Calculated properties

Crystal	Case	Theory	Remark	Result
a-HfO<sub>2</sub> slab with 6.7 surface OH per nm²	reaction O-H* + SiH3Cl → O-SiH3* + HCl, A = 1.19 nm² per cell	HSE06-D3(BJ)//r2SCAN+rVV10	not checked against measurements; one patch of a glass that a learned potential made; other bonds change too	reaction energy (from the separated reactants to the adsorbed products) -0.53 eV; reaction energy (from the separated reactants to the separated products) -0.16 eV; desorption energy of the gaseous product 0.37 eV
a-SiO<sub>2</sub> slab with 4.1 surface OH per nm²	reaction Mo(MeCp)(CO)2(NO) → Mo(MeCp)(CO)(NO)* + CO (Mo(MeCp)(CO)2(NO) = dicarbonyl(methylcyclopentadienyl)(nitrosyl)molybdenum) at a full inhibitor layer of acetic acid (bound by AcOH + OH* → C2H3O2* + H2O; 3.4 per nm²), less one molecule per cell,, A = 1.45 nm² per cell	ωB97M-V//r2SCAN+rVV10	not checked against measurements; one patch of a glass that a learned potential made; the slab has a lower form	reaction energy (from the separated reactants to the adsorbed products) 0.50 eV; reaction energy (from the separated reactants to the separated products) 0.60 eV